orthorhombic Sr2BaO3 [Immm] by r2SCAN shifted to the HSE06 gap -> absorption threshold for vertical transitions at α = 1 μm⁻¹ 4.28 eV, calculated onset energy in excess of the band gap Eg 0.36 eV, absorption threshold for vertical transitions at α = 10 μm⁻¹ 5.14 eV, direct absorption coefficient at 589 nm 0.00 per μm, ideal solar cell efficiency η (thickness L = 0.5 μm, direct absorption) 0.0 %
triclinic Mo4Co5Na2O16Cl4 [P-1] by r2SCAN+U -> EFG tensor eigenvalue Vzz for Na -1.07 ×10²¹ V/m², EFG asymmetry parameter η at the Na site 0.23, absolute value of the nuclear quadrupole coupling constant of sodium 2.70 MHz, highest zero-field quadrupole resonance frequency of the Na nuclei 1.36 MHz